{"compound": "α-arsenic triselenide", "system": "Ag_{As} defect, 4e site, 3-fold Se coordination, ⟨d⟩ = 2.42 Å", "method": "G0W0@r2SCAN + r2SCAN+rVV10 relaxation energies", "remark": "less sure for a partly filled d or f shell; not converged with the cell's size; not checked against measurements", "trap level Et − Ev (0/+2) [eV]": 0.57}
{"compound": "AlGaSb₂", "space_group": "P-4m2", "system": "Ir_{Ga} defect, ordered compound, μi set to the pure elements", "method": "r2SCAN+rVV10 with HSE06 band edges", "remark": "a lower state may be missing; not checked against measurements", "formation energy (EF = Eg/2) [eV]": 2.28, "q minimizing the formation energy E_f(q) at EF = Eg/2 above the VBM [e]": 0.00}
{"compound": "wurtzite AlN", "space_group": "P63mc", "system": "Be on Al's site next to Si on Al's site, charge +1, spin 1/2, about Cs symmetry, nucleus: Al with 4 N at 1.87 to 1.89 Å, 1.89 Å from the atom with the most spin", "method": "PBEsol on HSE06 geometries", "remark": "the isotropic part lacks core polarization", "a_iso(²⁷Al) [MHz]": -21.2, "axial part b of the aluminum-27 hyperfine interaction (A∥ = A_iso + 2b) [MHz]": 0.89}
{"compound": "wurtzite GaN", "space_group": "P63mc", "system": "Sn on Ga's site next to interstitial F, charge +1, C1 symmetry, atom: the defect's F, with 2 Ga, 1 N and 1 Sn as neighbours", "method": "r²SCAN", "Einstein frequency along the stiffest axis (all other atoms fixed) [1/cm]": 501, "Einstein-oscillator wavenumber ν̃_E for one atom vibrating along its second-stiffest axis in an otherwise rigid lattice [1/cm]": 378, "Einstein wavenumber along the softest principal axis (all other atoms fixed) [1/cm]": 315}
{"compound": "diamond cubic silicon", "space_group": "Fd-3m", "system": "(Ge_{Si}–Au_{Si}) defect complex, charge +1, spin 1, about Cs symmetry, nucleus: Si with 4 Si at 2.35 to 2.36 Å, 5.95 Å from the atom with the most spin, mean of 2 alike", "method": "PBEsol on HSE06 geometries", "remark": "the ground state is unsure", "spin density integrated over the atom's Voronoi cell [electrons]": 0.034}
{"compound": "aqueous [Mn(C₅H₇O₂)(H₂O)₄]²⁺ ion", "system": "octahedral, quintet, ligand bound by 2 carbonyl O; ligand, in any protonation state: acetylacetonate", "method": "B3LYP-D4/C-PCM with no outer waters", "d(Mn–O, ligand carbonyl) [Å]": 1.876, "minimum Mn–O(H2O) bond distance [Å]": 2.018, "max. manganese–water bond length r(Mn–Ow) [Å]": 2.221}
{"compound": "rock salt AlN with Ga on 8.33% of the cation sites and Gd on 8.33% of the cation sites", "system": "stress-free, one quasi-random Al40Ga4Gd4N48 cell", "method": "r2SCAN+rVV10", "volume per cation [Å3]": 18.03}
{"compound": "1T-hafnium disulfide", "system": "Na_{Hf} defect", "method": "HSE06", "d_min(Na–S), q = +1 [Å]": 2.69, "displacement of Na from the lattice site in charge state +1 [Å]": 2.43, "d_min(Na–S), q = -3 [Å]": 2.70, "displacement of Na from the lattice site in charge state -3 [Å]": 0.00}
{"compound": "the gas-phase dissociative ionization e⁻ + WCl5(NMe3) → WCl5⁺ + NMe3 + 2 e⁻", "method": "B2GP-PLYP-D3(BJ)//ωB97X-D3(BJ)", "remark": "not checked against measurements", "thermochemical threshold at 0 K [eV]": 9.63}
{"compound": "monolayer GaSe on a polar monolayer of α-In2Se3-type In2Te3", "system": "2×2 on √3×√3 cells, rotated by 30°, the polar layer strained to fit, as the polar layer's dipole switches from away from GaSe to toward it", "method": "rev-vdW-DF2 with spin-orbit coupling", "remark": "not checked against measurements", "Δ[⟨φ⟩(GaSe atoms) − ⟨φ⟩(polar-layer atoms)] [V]": 0.715}
{"compound": "Y diffusion along the Σ11 (113)[1-10] symmetric tilt grain boundary in fcc Ir", "method": "r²SCAN", "remark": "this method missed its lab check", "energy of the segregated solute minus that at its most stable site in bulk Ir [eV]": -1.31}
{"compound": "interstitial H near the interface of SiO2 on Ge(001)", "system": "1.0 Å into the amorphous SiO2 from interface 2, bonded to 1 O at charge +1, bonded to 1 O at charge -1", "method": "HSE06", "remark": "one site in one model; includes a wider rearrangement of the stack; the H stays a proton, with its electrons on the stack's own atoms; this method missed its lab check", "0/-1 trap level above the germanium valence band edge [eV]": 0.57, "CTL (0/-1) depth below the Ge CBM [eV]": 0.10, "(0/-1) charge transition level above the a-SiO₂ VBM [eV]": 4.30, "thermodynamic transition level (0/-1), energy below the conduction band minimum of amorphous SiO₂ [eV]": 3.17}
{"compound": "corundum (alumina)", "system": "Ruᵢ defect, charge 0, spin 1, about S6 symmetry, nucleus: Al with 6 O at 1.84 to 2.13 Å and 1 Ru at 2.20 Å, 2.2 Å from the atom with the most spin, mean of 2 alike", "method": "HSE06", "remark": "the ground state is unsure", "²⁷Al CQ [MHz]": -10.2, "ηQ": 0.00, "spin density integrated over the atom's Voronoi cell [electrons]": -0.010, "spin-up minus spin-down s occupation in the atom's PAW sphere [electrons]": -0.006, "net p-electron spin within the atom's projector augmented-wave sphere [electrons]": -0.006, "d-projected spin magnetization within the atom's PAW sphere [electrons]": -0.001}
{"compound": "reconstructed clean monoclinic HfO₂(001) after O → 2 Cl replacement at a density of 5.7 per nm²", "system": "recoil ejection of HfCl4 from the surface, outward kick normal to the surface on all of HfCl₄ including shared ligands, 1 Hf-O and 2 Cl-Hf bonds to the surface, Hf 1.98 Å below the highest atom, A = 1.06 nm², T = 0 K", "method": "HSE06 on r2SCAN geometries", "remark": "not checked against measurements", "unrelaxed removal energy of neutral HfCl₄ (all atoms fixed) [eV]": 3.76}
{"compound": "second transition state in the aqueous cleavage of the Si-O bond of Si(OH)3-OCH3 (a cluster model of deposited SiO2) by water (helped by H3PO4)", "system": "3 further explicit waters, etchant at 1 mol/L, associative path; at this point: Si-O breaks and H transfer", "method": "ωB97M-V/SMD//B3LYP-D4", "Wiberg bond order between the central Si and the leaving O": 0.37, "IAO partial charge of the central Si [e]": 1.88, "IAO charge on the leaving O [e]": -0.56}
{"compound": "Al(CH₃CH(CH₂)CH₃)2Cl on Al-terminated Ni₂Al₃(10-11)", "method": "optB88-vdW//rev-vdW-DF2", "remark": "the same calculation in rev-vdW-DF2 missed its lab check on binding energies", "harmonic-oscillator adsorption free energy at 10 Pa, 200 °C [eV]": -0.73, "harmonic-oscillator adsorption free energy at 10 Pa, 300 °C [eV]": -0.44, "harmonic-oscillator adsorption free energy at 10 Pa, 400 °C [eV]": -0.15}
{"compound": "MgSe₈Zn₇", "space_group": "F-43m", "system": "Cu_{Mg} defect, ordered alloy", "method": "r2SCAN with HSE06 band edges + a polaron self-interaction correction", "remark": "such peaks were too low in GaN; this method missed its lab check on levels", "Eem (radiative e⁻ capture, initial charge 0) [eV]": 1.03}
{"compound": "V_Si on Si-terminated C11b WSi₂(112)", "system": "lowest-energy surface reconstruction found within the (1×1) cell", "method": "r2SCAN + transition-state theory with r2SCAN vibrations", "remark": "this method missed its lab check on pure metals' adatoms; may depend on the cell's size; this form of the face wouldn't be stable in equilibrium; may not be converged with the cell's size", "log10 [δ_sD_s (cm³/s)] across [11-1], 100 °C, stoichiometric compound": -26.7, "log10 [δ_sD_s (cm³/s)] across [11-1], 300 °C, stoichiometric compound": -20.9, "log10 [δ_sD_s (cm³/s)] across [11-1], 400 °C, stoichiometric compound": -19.3}
{"compound": "H₃PO₄-mediated Si–N bond cleavage in the Si(NH₂)₂F-NHSiH₃ cluster model of SiN_x in water", "system": "6 added explicit waters, c(etchant) = 1 mol/L, along the associative path", "method": "PBE0-D3(BJ)/SMD//B3LYP-D4", "remark": "this method missed its lab check", "relative free energy ΔG of the adduct INT3 at 25 °C with the separated reactants as reference [kJ mol⁻¹]": -39.1, "G_rel of the 4th TS (H transfer, 25 °C, zero at separated reactants) [kJ mol⁻¹]": -46.4, "ΔG(INT4) vs. separated reactants (adduct, 25 °C) [kJ mol⁻¹]": -59.1, "ΔG(INT5, adduct) at 25 °C relative to separated reactants [kJ mol⁻¹]": -91.5, "free energy of the sixth transition state (Si-N bond breaking) relative to the isolated reactants at 25 °C [kJ mol⁻¹]": -58.8, "product-complex free energy at 25 °C, referenced to the free reactants [kJ mol⁻¹]": -83.1}
{"compound": "amorphous GaZnO_x (Ga/Zn = 1/1)", "system": "O atom (neighbours Ga at 1.79 Å (which has 4 O), Zn at 1.94 Å (5 O), Zn at 1.95 Å (4 O)), pristine, quenched model 2, 1 eV broadening, energies calibrated against the measured ZnO peak", "method": "r2SCAN with half a core hole", "remark": "such values missed their lab check; a learned potential made the glass", "O K-edge onset energy (σ = 0.25 Mb) [eV]": 532.13, "O K-edge absorption centroid position in the 528–548 eV window [eV]": 538.98, "O K-edge XAS peak position (1st of 3 peaks) [eV]": 535.8, "O K-edge absorption peak energy (2nd of 3 peaks) [eV]": 538.1, "O K-edge absorption peak energy (3rd of 3 peaks) [eV]": 543.3}
{"compound": "gaseous GeO(OH)", "system": "name: hydroxooxogermanium", "method": "binary-encounter-Bethe (BEB) theory on G0W0 levels//ωB97X-D3(BJ)", "remark": "not checked against measurements", "total EI cross section (12 eV) [Å²]": 0.128, "total EI cross section (15 eV) [Å²]": 0.862, "total EI cross section (20 eV) [Å²]": 2.31, "total EI cross section (30 eV) [Å²]": 4.39, "total EI cross section (50 eV) [Å²]": 6.24, "total EI cross section (70 eV) [Å²]": 6.75}
{"compound": "amorphous InZnO_x (In/Zn = 5/1)", "system": "In atom (bonded to 6 O; 3.13 Å from the defect) at interstitial H (charge -1; as a hydroxyl; nearest metals Zn at 2.2 Å, In at 2.4 Å, In at 2.5 Å, In at 2.7 Å and In at 3.1 Å)", "method": "HSE06 on r2SCAN geometries", "remark": "such values missed their lab check, which had only other elements; a learned potential made the glass; the structure isn't a minimum in HSE06; it may ionize in a larger cell; metals trap two of the electrons, and in HSE06 such forms are almost never as stable as charge +1; includes a lasting rearrangement of the glass", "C_Q (e²qQ/h) of ¹¹⁵In [MHz]": -250}
{"compound": "amorphous InGaO_x (In/Ga = 1/5)", "system": "O atom (of a hydroxyl; neighbours Ga at 1.93 Å (which has 4 O), Ga at 2.03 Å (5 O), In at 2.46 Å (6 O); H at 0.997 Å; 1.0 Å from the defect) at interstitial H (charge +1; as a hydroxyl; nearest metals Ga at 2.5 Å, In at 2.6 Å, Ga at 2.6 Å, Ga at 2.7 Å and In at 2.8 Å)", "method": "r2SCAN with a full core hole", "remark": "such values missed their lab check; a learned potential made the glass", "E_onset(with defect) − E_onset(without defect) for the same atom's O K-edge absorption [eV]": 1.73, "shift in the center of gravity of the O K-edge absorption relative to the same atom without the defect [eV]": 0.80}
{"compound": "α-quartz SiO₂(0001) with 9.7 F per nm², after replacing 1.4 O per nm² by 2 F each", "system": "reaction O(surface) + F2(g) → 2 F(surface) + 1/2 O2(g), lateral cell area of 1.44 nm²", "method": "r2SCAN+rVV10", "remark": "not checked against measurements", "mean energy of reaction for building up this coverage from zero [eV]": -3.95}